Computed values

| Formula | Symmetry | System | Method | Remark | Result |
|---|---|---|---|---|---|
| Sc3InS6 | R3, rhombohedral | substitutional As on the S site (site 2 of 2), 16.7% As substitution | TASK | - | total magnetic moment per cell 1 Bohr magnetons; highest spin magnetic moment among all atomic sites 0.398 Bohr magnetons |
| scheelite-type BaWO4 | I4_1/a, tetragonal | substitutional Ga on the W site, 1 out of 4 | TASK | - | total magnetic moment per cell 3 Bohr magnetons; highest spin magnetic moment among all atomic sites 0.670 Bohr magnetons |
| Sc3GaAl2N6 | P-3m1, trigonal | neutral Sc vacancy (site 2 of 2), 48-atom supercell | LDA | doubtful: the moment doesn't fit the electron count, so bands are partly filled on this k-mesh | total magnetic moment per cell 1.449 Bohr magnetons; highest spin magnetic moment among all atomic sites 0.170 Bohr magnetons |
| YScO3 | Imma, orthorhombic | substitutional Ba on the Y site, 1 out of 6 | r²SCAN | - | total magnetic moment per cell 1 Bohr magnetons; highest spin magnetic moment among all atomic sites 0.640 Bohr magnetons |
| SrHF | P4/nmm, tetragonal | substitutional O on the F site, 1 out of 8 | vdW-DF2 | doubtful: the moment doesn't fit the electron count, so bands are partly filled on this k-mesh | total magnetic moment per cell 0.531 Bohr magnetons; highest spin magnetic moment among all atomic sites 0.144 Bohr magnetons |
| Ba2OsH6 | Fm-3m | neutral Ba vacancy, 36-atom cell | TASK | - | total magnetic moment per cell 2 Bohr magnetons; highest spin magnetic moment among all atomic sites 0.515 Bohr magnetons |
| 1T-PtS2 | P-3m1 | Zn substituting for Pt, 1 in 9 | rVV10 | doubtful: the moment doesn't fit the electron count, so bands are partly filled on this k-mesh | total magnetic moment per cell 0.603 Bohr magnetons; highest spin magnetic moment among all atomic sites 0.078 Bohr magnetons |
| LaAgGeTe3 | P2_1/m, monoclinic | substitutional Sb on the Te site (next to 3 Ge and 2 La), 1 out of 12 | LDA | doubtful | total magnetic moment per cell 0.489 Bohr magnetons; highest spin magnetic moment among all atomic sites 0.071 Bohr magnetons |
| SrY2O4 | Cmcm, orthorhombic | substitutional Na on the Sr site, 25% Na substitution | LDA | doubtful: the moment doesn't fit the electron count, so bands are partly filled on this k-mesh | total magnetic moment per cell 0.785 Bohr magnetons; highest spin magnetic moment among all atomic sites 0.075 Bohr magnetons |
| Rb2MnF4 | C2/m | Ni substituting for Mn, 1 in 4 | PBEsol+U | - | total magnetic moment per cell 3 Bohr magnetons; highest spin magnetic moment among all atomic sites 4.609 Bohr magnetons |
| Cs2K2HgSb2 | R-3m | Tl substituting for Hg, 1 in 4 | r²SCAN | - | total magnetic moment per cell 0.926 Bohr magnetons; highest spin magnetic moment among all atomic sites 0.087 Bohr magnetons |
| Li2CrO2F | P-3m1, trigonal | substitutional Co on the Li site, 1 out of 8 | PBEsol | not the ground state | total magnetic moment per cell 14 Bohr magnetons; highest spin magnetic moment among all atomic sites 2.505 Bohr magnetons |
| trigonal Na3InCl6 | - | substitutional S on the Cl site, 1 out of 24 | PBEsol | - | total magnetic moment per cell 1 Bohr magnetons; highest spin magnetic moment among all atomic sites 0.659 Bohr magnetons |
| Ba2In2O5 | Pmm2 | Cd substituting for In (6-fold site), 25% Cd | r2SCAN+D3(BJ) | doubtful | total magnetic moment per cell 0.375 Bohr magnetons; highest spin magnetic moment among all atomic sites 0.083 Bohr magnetons |
| orthorhombic CaZrO3 | Pnma, orthorhombic | substitutional As on the O site (4-fold site), 1 out of 24 | r²SCAN | - | total magnetic moment per cell 1 Bohr magnetons; highest spin magnetic moment among all atomic sites 0.354 Bohr magnetons |
| Cs2Mn3Te4 | Ibam | Bi substituting for Te, 1 in 16 | LDA | not the ground state; doubtful: the moment doesn't fit the electron count, so bands are partly filled on this k-mesh | total magnetic moment per cell 58.63 Bohr magnetons; highest spin magnetic moment among all atomic sites 4.626 Bohr magnetons |
| BeHgS2 | I-42d, tetragonal | substitutional Ag on the Be site, 1 out of 8 | r²SCAN | doubtful | total magnetic moment per cell 0.341 Bohr magnetons; highest spin magnetic moment among all atomic sites 0.064 Bohr magnetons |
| CrVO4-type InPO4 | Cmcm, orthorhombic | substitutional Pb on the In site, 1 out of 8 | LDA | - | total magnetic moment per cell 0.927 Bohr magnetons; highest spin magnetic moment among all atomic sites 0.241 Bohr magnetons |
| Na2AgCl3 | I4/mmm, tetragonal | neutral Na vacancy, 30-atom supercell | LDA | doubtful | total magnetic moment per cell 0.001 Bohr magnetons; highest spin magnetic moment among all atomic sites 0.000 Bohr magnetons |
| W2SSe3 | Pmm2, orthorhombic | substitutional As on the Se site (site 1 of 3), 1 out of 12 | rVV10 | doubtful | total magnetic moment per cell 0.400 Bohr magnetons; highest spin magnetic moment among all atomic sites 0.052 Bohr magnetons |
| AgAlTe2 | I-42d, tetragonal | substitutional Ti on the Ag site, 1 out of 8 | PBEsol | - | total magnetic moment per cell 2.926 Bohr magnetons; highest spin magnetic moment among all atomic sites 1.728 Bohr magnetons |
| hexagonal Gd2O3 | P-3m1 | C substituting for O (6-fold site), 1 in 18 | PBEsol | - | total magnetic moment per cell 86 Bohr magnetons; highest spin magnetic moment among all atomic sites 6.799 Bohr magnetons |
| chalcopyrite AgInTe2 | - | substitutional Hf on the Ag site, 1 out of 10 | PBEsol | doubtful: the moment doesn't fit the electron count, so bands are partly filled on this k-mesh | total magnetic moment per cell 1.759 Bohr magnetons; highest spin magnetic moment among all atomic sites 0.578 Bohr magnetons |
| AlBrI2 | Cm | neutral Al interstitial, 36-atom cell | LDA | doubtful: the moment doesn't fit the electron count, so bands are partly filled on this k-mesh | total magnetic moment per cell 0.896 Bohr magnetons; highest spin magnetic moment among all atomic sites 0.260 Bohr magnetons |
| In2Ga2SeTe3 | P3m1, trigonal | substitutional Pb on the In site (site 1 of 2), 1 out of 8 | HSE06+D3(BJ) | doubtful | total magnetic moment per cell 0.500 Bohr magnetons; highest spin magnetic moment among all atomic sites 0.130 Bohr magnetons |
| CdZn2S2Te | Imm2 | P substituting for Te, 1 in 5 | PBEsol | doubtful: it relaxed to a cell whose proportions differ from the given one's by over 8% | total magnetic moment per cell 0.192 Bohr magnetons; highest spin magnetic moment among all atomic sites 0.041 Bohr magnetons |
| W2STe3 | P-3m1, trigonal | substitutional Ta on the W site (next to 6 Te), 1 out of 12 | r2SCAN+rVV10 | doubtful: the run may have ended in a false, metastable or unconverged electronic or spin state | total magnetic moment per cell 0.165 Bohr magnetons; highest spin magnetic moment among all atomic sites 0.035 Bohr magnetons |
| Ag2HgGeS3Te | Cm, monoclinic | substitutional P on the Te site, 1 out of 4 | PBEsol | doubtful | total magnetic moment per cell 0.142 Bohr magnetons; highest spin magnetic moment among all atomic sites 0.024 Bohr magnetons |
| Cu2CdGeSe2Te2 | C2, monoclinic | substitutional Fe on the Ge site, 1 out of 4 | r²SCAN | - | total magnetic moment per cell 4 Bohr magnetons; highest spin magnetic moment among all atomic sites 3.511 Bohr magnetons |
| Na2LiIrCl6 | R3, rhombohedral | substitutional Hg on the Na site (site 1 of 2), 1 out of 8 | PBEsol+SOC | - | total magnetic moment per cell 0.963 Bohr magnetons; highest spin magnetic moment among all atomic sites 0.293 Bohr magnetons; max. abs. orbital moment on a single atom 0.010 Bohr magnetons |
| Rb3KH4 | Pm-3m | O substituting for H (next to 2 K and 4 Rb), 1 in 16 | r2SCAN-L | doubtful: the moment doesn't fit the electron count, so bands are partly filled on this k-mesh | total magnetic moment per cell 0.837 Bohr magnetons; highest spin magnetic moment among all atomic sites 0.523 Bohr magnetons |
| Ba2TiO4 | P21/c | H substituting for O (site 1 of 4), 1 in 16 | r²SCAN | - | total magnetic moment per cell 1 Bohr magnetons; highest spin magnetic moment among all atomic sites 0.368 Bohr magnetons |